In₂GaSb₃ (No. 119) | LDA | incompressibility: 49 GPa